Calculated properties

With HSE06-D3(BJ)//r2SCAN+rVV10, we obtain for tetrakis(dimethylamido)hafnium adsorbed on a full inhibitor layer of butylphosphonic acid (bound by BuPO3H2 + OH* → PC4H10O3* + H2O; 3.4 per nm²), less one molecule per cell, on OH-terminated amorphous SiO2 (4.1 OH nm⁻²) (1.45 nm² periodic slab model) (remark: not checked against measurements; one patch of a glass that a learned potential made; the slab has a lower form) an energy change on adsorption of the intact molecule (negative if bound) of -1.38 eV.